Calculated properties

| crystal | symmetry | case | theory | scalar surface stress ½ Tr f (positive if tensile) [N/m] |
|---|---|---|---|---|
| SrAg2GeF8(001) slab | P2/m | terminated by a half-occupied layer of Ag over F | DFT (r2SCAN) | -0.6 |
| BaAl2Ge2 (barium aluminum germanide) | I4/mmm | (103) facet, terminated by Al over Ge | DFT (r2SCAN) | 0.9 |
| MgZn3Se4 (magnesium zinc selenide) | P-43m | (100) facet, terminated by a half-occupied layer of Zn over 2 Se | DFT (r2SCAN) | -0.3 |
| Nb3Si2 (niobium silicide) | P4/mbm | (110) facet, terminated by a half-occupied layer of Nb2Si2 over Si | DFT (r2SCAN) | 2.7 |